Calculated properties

According to DFT-HSE06, Ti substituting for Ta in TaAu4 [I4/mmm] (1 in 5) has a density of states within about 0.4 eV of the Fermi energy of 0.383 states/eV per atom.
According to r2SCAN+rVV10, Ta2PtTe5Se [Cm] has a heat of formation of -0.44 eV atom⁻¹.
At the DFT (LDA) level, ordered Sn0.6Ge0.4 [Cm] shows a B_0 of 64 GPa.
According to DFT-PBEsol, SnPd2Sr5 [Fmmm] has a density of states within about 0.4 eV of the Fermi energy of 0.564 states/eV per atom.
At the HISS level, a neutral Zr vacancy in ZrI4 (zirconium(IV) iodide) [C2/c] (supercell of 40 atoms) shows a computed max. energy gap near E_F of 1.929 eV and a computed energy of the lowest unoccupied state relative to the highest occupied state of 1.929 eV.
According to HSE12s, Li3BrI2 [Imm2] has a computed minimum vertical band gap of 5.335 eV.
At the DFT-PBEsol level, Ca-site Y in Pd3MgCa2Sb4 [P-4m2] (1 out of 8) shows a density of states within about 0.4 eV of the Fermi energy of 0.339 states/eV per atom.
At the DFT-r2SCAN level, a neutral Hf interstitial in Hf3GaC [Cmcm] (30-atom cell) shows a density of states within about 0.4 eV of the Fermi energy of 0.474 states/eV per atom.
According to r2SCAN+SOC, the (100) surface of Mg2LaPd2 [I4/mmm] (10.3 Å film) has a computed E_gap of 0.00 eV.
According to AM05, a neutral La vacancy in ZnCoLa [P31m] (27 atoms per supercell, pure elements as reference) (remark: doubtful: it includes the strain energy of another functional's geometry) has a ΔE_f of 4.34 eV.
At the MACE-MPA-0 (machine-learned potential) level, CoIr2Ru [I4/mmm] shows an isotropic shear modulus μ (Hill approximation) of 194.9 GPa, a modulus of elasticity (Hill average) of 488.5 GPa, a C11 of 515.2 GPa, a C12 of 238.7 GPa, a C13 of 225.4 GPa and a C33 of 558.9 GPa.
According to PET-OMat-S (machine-learned potential), Na2K3RbAs2 [P3m1] has an isotropic shear modulus μ (Hill approximation) of 8.66 GPa, a modulus of elasticity (Hill average) of 21.52 GPa, a C11 of 30.31 GPa, a C12 of 10.85 GPa, a C13 of 7.92 GPa and a C33 of 17.09 GPa.
At the DFT (LDA) level, Ta-site Sn in rhombohedral double perovskite TaBiBa2O6 (1 out of 4) (remark: doubtful: it includes the strain energy of another functional's geometry) shows a substitutional energy of 6.63 eV.
According to DFT-r2SCAN, La3Ni3Au3Sn5Sb [P1] (close pair) has a density of states within about 0.4 eV of the Fermi energy of 0.397 states/eV per atom.
According to DFT-HSE06, the (100) surface of TiAgIn [C2/m] (14.3 Å film) has a magnetization M of 0.51 μB/atom.
According to DFT-r2SCAN, a neutral Cr vacancy (site 2 of 4) in AlCr8Zr3 [P3m1] (supercell of 36 atoms) has an average outward relaxation of the first-neighbor shell around the defect of -0.038 Å and a largest displacement magnitude among host-lattice atoms of 0.119 Å.
At the DFT-r2SCAN level, Ag substituting for Cu in Ni3Cu [P4/mmm] (1 in 8) shows a density of states within about 0.4 eV of the Fermi energy of 0.998 states/eV per atom, a near-E_F spin polarization of -68.96 %, a total spin magnetic moment of the cell of 15.67 μ_B and a largest single-site spin moment (m_max) of 0.805 μ_B.
According to DFT-r2SCAN, NbTa2 [I4/mmm] has a heat of formation of 0.00 eV atom⁻¹.
According to r2SCAN+rVV10, a neutral Nb-on-Co antisite defect in AgCo4Nb [F-43m] (supercell of 24 atoms) has a density of states within about 0.4 eV of the Fermi energy of 0.891 states/eV per atom, a near-E_F spin polarization of -42.27 %, a total spin magnetic moment of the cell of 20.48 μ_B and a largest single-site spin moment (m_max) of 1.784 μ_B.
According to DFT-HSE06, a neutral Te vacancy in CuGa2Te4 [P-42m] (28-atom cell, from the pure elements) (remark: doubtful: it includes the strain energy of another functional's geometry) has a ΔE_f of 0.90 eV.
According to MACE-MPA-0 (machine-learned potential), O-site P (next to 1 Nb and 2 Sc) in wolframite-type scandium orthoniobate [P2/c] (1 out of 16) has a substitutional energy of 7.06 eV.
At the OFR2 level, N-site O (next to 3 Ta and 3 V) in V2NbTaN4 [P-6m2] (1 out of 16) shows a density of states within about 0.4 eV of the Fermi energy of 0.289 states/eV per atom.
According to DFT-r2SCAN, Ga2Ru3Mn [P2/m] has a V/N of 13.4 Å^3/atom.
At the mBEEF level, the (10-11) surface plane of Ga2InLa4 [R-3m] (13.4 Å thick film) shows a density of states within about 0.2 eV of the Fermi energy of 0.815 states/eV per atom.